Simulation summary

According to r²SCAN+rVV10//rev-vdW-DF2, homoatomic Mo adatoms on the molybdenum (111) surface (lateral cell area: 1.2 nm²) (remark: not checked against measurements; a forced packing, past saturation) has a mean formation energy per adsorbate (18.3 per nm², against Mo(s)) of 0.29 eV.
At the LAK + Boltzmann transport with a constant mean free path level, inverse perovskite Ba3PbO (DFT-r2SCAN optimised crystal structure) (remark: the same calculation in r2SCAN missed its lab check; without dispersion, so weakly bound layers or chains may lie too far apart; its Fermi surface is small, so slight doping could change this greatly; it has a gap, or nearly one, in some functional, so may be no metal; the mean Hall coefficient's sign depends on the scattering that is assumed; may not be converged) shows an apparent carrier density from the size of the mean Hall coefficient at 295 K of 0.0153 ×10²² cm⁻³ and a Hall mobility at 295 K per nm of mean free path of 7.72 cm²/(V s).
At the PBEsol (partly with r²SCAN force constants) + T-matrix and Boltzmann transport level, tin at the indium position (Sn_In) in indium arsenide (charge +1, defect conc. 1E20 cm-3, w/o free-carrier scattering) (remark: the same calculation in r2SCAN missed its lab check on dopants that give free carriers; the defect's scattering is probably a little low; the host's gap nearly or wholly closes in this functional) shows a lattice thermal conductivity at 300 K (with only the defect's force-constant change) of 18.9 W/(m K).
According to rev-vdW-DF2, adsorbed cyclic CCHCHCHCH on the RhAl(110) surface exposing both Al and Rh has a net Bader charge on the adsorbate of -0.98 e, a work function change on adsorption (one adsorbate per 1.01 nm²) of -0.30 eV and a highest harmonic wavenumber of the adsorbate of 3118 cm-1.
At the r²SCAN+rVV10 level, polar orthorhombic (Pca21) Hf0.5Zr0.5O2 with Sc on 6.25% of the cation sites and compensating vacancies on 1.56% of the O sites ((001) film at +3% biaxial strain, one quasi-random Hf15Zr15Sc2O63 cell) shows a mean Bader charge of Sc of 2.12 e, a mean Bader charge of Hf of 2.73 e, a mean Bader charge of Zr of 2.69 e and a mean Bader charge of O of -1.36 e.
According to transition-state theory on PBE0-D3(BJ)//ωB97M-V, the gas-phase reaction AlBr3 + H2S → AlBr2(SH) + HBr (remark: not checked against measurements; the saddle lies below the separated products; the barrier from the reactants' complex may be much higher) has a log10 of the rate per molecule in s⁻¹ under 100 Pa of the co-reactant (200 °C) of 2.7, a log10 of the rate per molecule in s⁻¹ under 100 Pa of the co-reactant (300 °C) of 2.7 and a log10 of the rate per molecule in s⁻¹ under 100 Pa of the co-reactant (400 °C) of 2.8.
According to transition-state theory on HSE06-D3(BJ)//r²SCAN+rVV10, the reaction Si-H* + BCl3 → Si-BCl2* + HCl on Si(110), with one H on each top Si atom (1.25 nm² cell, gas at 10 Pa) (remark: r2SCAN+rVV10 missed its lab check on sticking probabilities; with estimated vibrations) has a log10 of the rate constant of the reaction from the adsorbed state in s⁻¹ (250 °C) of -6.4.
According to transition-state theory on optB88-vdW//r²SCAN+rVV10, the reaction MoO2Cl2 → MoOCl2* + O* at a full inhibitor layer of trimethoxy(propyl)silane (bound by Si(nPr)(OMe)3 → SiC6H15O3* + ½ H2; 1.9 per nm²) on Ru(0001) (clean surface) (10 Pa gas pressure, 1.57 nm² cell) (remark: not checked against measurements; from a constrained structure, not a true saddle; the adsorbed precursor is ionized, so this holds only at about one per cell; the inhibitors move aside, over an unknown barrier; the product can fall back, so it assumes a further step that takes 1 s; the top may be a constrained point on the way into the layer; with estimated vibrations) has a log10 of the net rate per site in s⁻¹, ignoring competing reactions (250 °C) of 4.2, a log10 of the net rate per site in s⁻¹, ignoring competing reactions (400 °C) of 2.7 and a log10 of the net rate per site in s⁻¹, ignoring competing reactions (550 °C) of -0.2.
At the PBEsol ΔSCF on r²SCAN+rVV10 geometries level, an O atom (in a molecule with no bond to the surface; bonded to C; accepting 2 H bonds from O) of intact adsorbed benzaldehyde on α-cristobalite SiO2(101) with 4.9 single silanols per nm² (coverage 0.61 per nm²) (remark: not checked against measurements) shows a core-level O 1s binding-energy shift (relative to O bonded to C in gaseous benzaldehyde) of 0.53 eV.
At the LAK on r²SCAN geometries level, an O atom (bonded to 3 Ga and 1 Zn at 1.86 to 2.09 Å) in amorphous In-Ga-Zn-O (In:Ga:Zn = 1:3:2) (pristine, quenched model 5) (remark: such values missed their lab check; a learned potential made the glass) shows a quadrupole coupling C_Q of ¹⁷O of 1.93 MHz.
According to RPBE//r²SCAN+rVV10, the reaction N-H* + N-SiH2(NHtBu)* → (N)2SiH2* + tBuNH2 (later ligand exchange; following N-H* + SiH2(NHtBu)2 → N-SiH2(NHtBu)* + tBuNH2; the grafted Si is bonded to one NH of the surface) on β-Si3N4(0001) with 6.0 NH2 and 6.0 NH per nm² (1.50 nm² cell) (remark: r2SCAN+rVV10 missed its lab check on barriers) has an activation barrier of 2.36 eV and a reverse barrier (from the adsorbed products) of 1.97 eV.
According to HSE06 on r²SCAN geometries, a Zn atom (neighbours O at 1.90, 1.99, 2.01 and 2.13 Å; H at 1.74 Å; nearest metal Zn at 2.96 Å; 1.74 Å from the defect) at interstitial H (charge 0; as H on metal; nearest metals Zn at 1.7 Å, Zn at 1.8 Å, Ga at 2.9 Å, Ga at 3.0 Å and In at 3.1 Å) in amorphous In-Ga-Zn oxide (In:Ga:Zn = 1:4:1) (remark: a learned potential made the glass; the structure isn't a minimum in HSE06; the isotropic part lacks core polarization; this form is never the stable one in HSE06) has an isotropic ⁶⁷Zn hyperfine coupling of -50.5 MHz, a principal ⁶⁷Zn hyperfine value (smallest in size) of -35.0 MHz, a principal ⁶⁷Zn hyperfine value (middle in size) of -48.9 MHz and a principal ⁶⁷Zn hyperfine value (largest in size) of -67.7 MHz.
According to PBEsol ΔSCF on r²SCAN geometries, a pair made of carbon at the oxygen position and magnesium at the zirconium position (C_O–Mg_Zr) in m-zirconium dioxide (charge +2, on the O site with 3 Zr at 2.05 to 2.16 Å, atom: C with 2 O at 1.31 to 1.34 Å, 1 Mg at 2.35 Å and 2 Zr at 2.43 to 2.65 Å, part of the defect) (remark: such values missed their lab check; less sure, as charge may have moved towards the hole) has a core-level C 1s binding-energy shift (relative to interstitial C at charge +4) of -3.34 eV.
According to HSE06-D3(BJ)//r²SCAN+rVV10, the reaction Zr* + 4 F* + 4 HCOOH(g) → Zr vacancy + Zr(HCOO)4(g) + 4 HF(g) at a top Zr atom (originally bonded to 6 F) on β-ZrF4(100) (1.54 nm² cell) (remark: r2SCAN+rVV10 missed its lab check on which materials etch) has an overall reaction energy per atom removed of 3.99 eV.
According to HSE06 + Boltzmann transport with a constant mean free path, cubic SrCd (space group Pm-3m, no. 221) (DFT-r2SCAN optimised crystal structure) (remark: not checked against measurements) has a transverse orbital magnetoresistance Δρ/ρ (averaged over three axes, with field times mean free path at 100 T nm) of 1.5 %, a transverse orbital magnetoresistance Δρ/ρ (averaged over three axes, with field times mean free path at 1000 T nm) of 32 %, a longitudinal orbital magnetoresistance Δρ/ρ (averaged over three axes, with field times mean free path at 100 T nm) of 0.37 % and a longitudinal orbital magnetoresistance Δρ/ρ (averaged over three axes, with field times mean free path at 1000 T nm) of 6.9 %.
According to PBEsol on r²SCAN+rVV10 geometries, paired Mg_Zn and V_O at the 180° DW on (21-30) in wz-ZnO (IDB*, kink density 1 per 2.5 cells, wall displacement via kink migration, defect charge state q = 0, located at (0.333, 0.667, 0) and (0.333, 0.667, -0.5) in the non-polar reference (parent) cell, wall coverage one per 89 Å²) (remark: not checked against measurements) has a binding energy to the wall (positive if they attract) of 0.094 eV and a size of its energy difference between the two domains of 0.435 eV.